Compound	Space group	System	Functional	Result
Ti4AuAsC2	P-6m2	on the lattice of Ti4AuAsN2	OFR2	electronic density of states near the Fermi level (within about 0.2 eV) 0.689 states/eV per atom
Mg1 Pd1 Sn1	F-43m	-	HSE06 hybrid DFT	lowest zone-center optical phonon frequency (negative if imaginary) 151.4 1/cm